First-principles data

## SrMgCu2Ga2 in P-3m1
DFT-r2SCAN results
average QTAIM charge of Sr: 1.39 e
average QTAIM charge of Mg: 1.59 e
average QTAIM charge of Cu: -0.83 e
average QTAIM charge of Ga: -0.66 e

## orthorhombic SrY₅ in Amm2
DFT-r2SCAN results
modulus of rigidity (G): 22.6 GPa
modulus of elasticity: 55.6 GPa
Poisson's coefficient ν: 0.23
volumetric mass density: 4.09 g cm⁻³
K: 34.4 GPa
universal elastic anisotropy (AU): 0.05

## monoclinic C₁₅H₁₂BrN₃O in P2₁
DFT-HSE06 results
computed minimum direct energy gap: 3.76 eV
computed SOC-corrected band gap: 3.76 eV

## tetragonal Y₂RhZn in P4/mmm
DFT-r2SCAN results
imaginary dielectric function ε2 (interband only) at 0.5 eV: 27
imaginary dielectric function ε2 (interband only) at 0.75 eV: 14
imaginary dielectric function ε2 (interband only) at 1 eV: 23
imaginary dielectric function ε2 (interband only) at 1.25 eV: 20
imaginary dielectric function ε2 (interband only) at 1.5 eV: 16
imaginary dielectric function ε2 (interband only) at 2 eV: 11

## triclinic KInSiSe₃ in P-1
r²SCAN+rVV10 results
ΔEf: -0.79 eV/atom

## tetragonal UMn₄Al₈ in I4/mmm
DFT-r2SCAN results
U local moment: -2.45 Bohr magnetons
Mn local moment: 2.86 Bohr magnetons

## tetragonal ZrTaCo₂Ir₂Zn₂ in P-4m2
DFT-r2SCAN results
partial DOS of Zr 4d states at EF per eV and Zr atom: 0.33
partial DOS of Ta 5d states at EF per eV and Ta atom: 0.36
partial DOS of Co 3d states at EF per eV and Co atom: 0.25
partial DOS of Ir 5d states at EF per eV and Ir atom: 0.22
partial DOS of Zn 3d states at EF per eV and Zn atom: 0.009

## tetragonal SrAc₂H₄S₂ in I4/mmm
r²SCAN shifted to the HSE06 gap results
computed E_onset − Eg: 1.49 eV
E_onset (direct absorption, α = 10/μm): 4.07 eV
α at 589 nm (direct transitions only): 0.00 per μm
ideal PCE at 0.5 μm absorber thickness (direct transitions only): 1.1 %

## orthorhombic Sr₂Ag₃Ga₂ in Cmcm
DFT-r2SCAN results
C44: 13.5 GPa
C55: 32.1 GPa
C66: 9.3 GPa

## tetragonal Ta₅Nb₄V in P4/mmm
DFT-r2SCAN results
plasma energy ħω_p: 5.69 eV
rms band velocity at the Fermi level: 4.23 ×10⁵ m/s
resistivity–mean free path product (ρλ): 6.91 ×10⁻¹⁶ Ω m²
lowest plasma frequency ωp: 3.82 eV
ωp,max: 6.42 eV
ρλ product along the best axis: 5.44 ×10⁻¹⁶ Ω m²

## CuUSn2S5 in Cmc21
DFT-HSE06 results
computed VBM–CBM gap: 0.69 eV

## monoclinic Tl₃Cd₂SbO₆ in C2/m
DFT-r2SCAN results
average Bader volume per Tl atom: 23.6 Å3
average Bader volume per Cd atom: 14.9 Å3
average Bader volume per Sb atom: 9.3 Å3
average Bader volume per O atom: 13.0 Å3